First-principles data

Mn4Rh4BiSb3 in P-43m by PBEsol => MnRhSb–MnRhBi mixing energy (F-43m endmembers as reference) 2.363 meV atom⁻¹, Poisson's ratio (Hill) 0.381, v_L (polycrystal) 4.313 km/s, polycrystalline shear wave velocity 1.891 km/s, elastic Debye temperature θ_D 240.7 K